an O vacancy with added F near the interface of SiO2 on the polar faces of 4H-SiC, 2.6 Å into the amorphous SiO2 from interface 1, the Si face, (0001), of 4H-SiC against SiO2 / HSE06 (remark: one site in one model; the passivant doesn't stay bonded at the defect; a nearby site is lower; a lower state of another sort isn't counted; this method missed its lab check) / thermodynamic charge-state transition energy (+1/0) measured from the valence band top of 4H-SiC 1.72 eV / thermodynamic charge-state transition energy (0/-1) measured from the valence band top of 4H-SiC 2.52 eV
C_i near the Al$_{2}$O$_{3}$/4H-SiC(0001) interface, 2.8 Å into the amorphous Al2O3 from interface 1, the Si face, (0001), of 4H-SiC against Al2O3, bonded to 1 Al + 2 O at charge +2, bonded to 2 Al + 1 H + 1 O at charge -2 / HISS (remark: one site in one model; a metastable level in HSE06; its rebonding leaves an atom further out short of a bond; the defect moves or rebonds away from this site; the same calculation in HSE06 missed its lab check) / thermodynamic charge-state transition energy (+1/0) measured from the valence band top of 4H-SiC 1.31 eV